First-principles data

dried amorphous SiO2, with strained, exposed Si and 1.4 free OH per nm², surface Si atom (bonded to 3 O, and to N of the adsorbate; 1.3 Å below the adsorbate-free surface's top heavy atom; one of 3 alike) beside reacted Hf(NEtMe)4 (split into C6H16HfN2 (on O and Si) and 2 × C3H8N (on Si)), coverage 0.69 per nm²
functional: r2SCAN on r2SCAN+rVV10 geometries
remark: one small patch, and a learned potential made the glass; the surface is metastable, as it has a lower form; other products may be lower
Bader charge of Si (ground state): 3.19 e
Bader charge of Si (with the core hole, counting its charge): 3.37 e
range of the initial-state Si 2p3/2 shifts over the like atoms (highest less lowest): 0.32 eV

wurtzite aluminium nitride, calcium-on-aluminum substitution (Ca_{Al}), charge -1, atom: N with 3 Al at 1.82 to 1.83 Å and 1 Ca at 2.19 Å, 2.2 Å from the defect
functional: PBEsol ΔSCF on r2SCAN geometries
remark: such values missed their lab check
core-level N 1s binding-energy shift (relative to the perfect crystal): -1.41 eV

the aqueous cleavage of the Si-O bond of SiH2(OH)-OSiH3 (a cluster model of hydrogen silsesquioxane) by H3PO4, 3 further explicit waters, etchant at 1 mol/L, associative path
functional: r2SCAN-D4/SMD//B3LYP-D4
remark: this method missed its lab check; the change with temperature is unreliable
log10 of the Eyring rate per bond in s⁻¹ (80 °C, 1 mol/L of etchant): 2.3
log10 of the Eyring rate per bond in s⁻¹ (160 °C, 1 mol/L of etchant): 2.3

MoZrGe (No. 62), at the r2SCAN equilibrium geometry, lattice constants ordered b < a < c
functional: r2SCAN + spin-orbit coupling + Boltzmann transport with a constant mean free path
remark: the same calculation in r2SCAN missed its lab check
apparent carrier density from the size of the mean Hall coefficient at 295 K: 7.65 ×10²² cm⁻³
Hall mobility at 295 K per nm of mean free path: 0.351 cm²/(V s)

α-germanium, antimony-vacancy pair (Sb_{Ge}–V_{Ge}), total magnetic moment 1 μB for q = 0 and 2 μB for q = -1
functional: HISS + one-dimensional multiphonon theory with HSE06 coupling
remark: the spin is unsure; the carrier changes its orbital on the way; from an extrapolated curve; other routes probably dominate; such values missed their lab check badly, and real capture can be far faster
direct multiphonon capture cross-section at 300 K (hole capture at charge -1): 1.8e-14 cm²

a free-standing (112) film of 8 cation layers cut from tetragonal (P42/nmc) Hf0.5Zr0.5O2, indexed on a 3.6 × 3.6 × 5.2 Å cell, Hf and Zr in alternate planes, with 3 NH3 taken up on each face per 37 Å² cell
functional: r2SCAN+rVV10
remark: not checked against measurements; it may have no barrier to the lower form; only metastable
spacing between cation layers 1 and 2 (counted from the surface, mean of both faces): 1.535 Å
spacing between cation layers 2 and 3 (counted from the surface, mean of both faces): 1.973 Å
spacing between cation layers 3 and 4 (counted from the surface, mean of both faces): 1.758 Å
spacing between cation layers 4 and 5 (counted from the surface, mean of both faces): 1.848 Å

beta-trisilicon tetranitride (No. 176), oxygen-vacancy pair (O_{N}–V_{N}), charge -1, spin 1/2, on the N site with 3 Si at a mean 1.73 Å and the N site with 3 Si at a mean 1.74 Å, about Cs symmetry, nucleus: N with 3 Si at 1.72 to 1.90 Å, 1.9 Å from the atom with the most spin, mean of 2 alike
functional: DD-PBE0 on HSE06 geometries
isotropic ¹⁴N hyperfine coupling a: 4.05 MHz
axial ¹⁴N hyperfine coupling b (A∥ = a + 2b): 1.81 MHz
quadrupole coupling eQVzz/h of ¹⁴N: -2.31 MHz
net spin on the atom (in its Voronoi cell): 0.042 electrons

bare molybdenum(110), Mo(CO)6 adsorbed on a full inhibitor layer of hexafluoroacetylacetone (enol) (bound by Hhfac → C5HO2F6* + ½ H2; 2.6 per nm²), less one molecule per cell,, 1.54 nm² supercell
functional: transition-state theory on rev-vdW-DF2//r2SCAN+rVV10
remark: not checked against measurements; with estimated vibrations
Arrhenius activation energy of molecular desorption (250 °C): 0.78 eV
log10 of the rate constant of molecular desorption in s⁻¹ (150 °C): 9.7
log10 of the rate constant of molecular desorption in s⁻¹ (250 °C): 11.6
log10 of the rate constant of molecular desorption in s⁻¹ (350 °C): 12.8